Computed values

When the (1 1 0) LaZnAl surface in C2/m (15.8 Å film) is calculated with BLYP, the electron work function is 2.37 eV. We ran HSE06 hybrid DFT on Ni substituting for Co in HfFeCo4 in F-43m (1 in 16) and found that its largest on-site spin moment is 3.339 μB. When Ac4Cd4AsP3O4 in I4mm is calculated with r2SCAN meta-GGA, the mean atomic volume is 21.5 Å³ per atom. We ran r2SCAN meta-GGA on a neutral missing gallium atom (V_Ga) (site 1 of 3) in Sr3Ga3N5 in P-1 (44-atom cell) and found that its M_tot per cell is 3 μB and its largest on-site spin moment is 0.688 μB. When Sc2Sn5Ge in Amm2 is calculated with DFT (PBEsol) (remark: doubtful: the cell and its end members may not have kept one structure), the mixing energy relative to ScGe3 and ScSn3 in the P63/mmc structure is 14.62 meV per atom. When a gallium substitutional on niobium (Ga_Nb) in monoclinic YNbO4 (1 in 4) is calculated with r2SCAN meta-GGA, the substitutional energy is 7.98 eV. We ran HSE06 hybrid DFT on an antimony substitutional on arsenic (Sb_As) (site 3 of 3) in InGa7P2As6 in Cmm2 (1 in 12) and found that its calculated maximum bandgap in the neighbourhood of the Fermi energy is 1.279 eV and its calculated energy separation between the highest filled and lowest empty states is 1.279 eV. We ran HSE06 hybrid DFT on BaSrLaFeO6 in F-43m (remark: not the ground state) and found that its largest on-site spin moment is 2.895 μB. We ran DFT (PBEsol) on Mg2SiGeO6 in Cm and found that its ΔH_f is -2.34 eV per atom. When AgAuAs2O4 in Pm is calculated with r²SCAN+D3(BJ), the crystal density is 7.116 g/cm3, the avg. NN distance r_NN is 1.834 Å, the lattice constant a is 5.482 Å, the b-axis length is 2.922 Å, the unit-cell parameter c is 15.21 Å and the conventional-cell β is 96.43 degrees. When an arsenic substitutional on tantalum (As_Ta) in KTaO3 in Pm-3m (12.5% As) is calculated with DFT (PBEsol), the median photon energy of the optical transitions is 6.003 eV. We ran r2SCAN meta-GGA on Y4GaTeSe2 in P2/m and found that its lattice constant a is 7.250 Å, its b-axis length is 4.131 Å and its unit-cell parameter c is 7.347 Å.